First-principles data

wurtzite AlAs
functional: GW (G0W0@HSE06)
calculated smallest direct gap: 2.937 eV
experimental value: AlAs (F-43m): smallest direct gap = 3.0 eV (300 K)

Ge2S3Se (Pm), on the lattice of Hf2S3Se
functional: HSE06 hybrid DFT
calculated smallest direct gap: 1.151 eV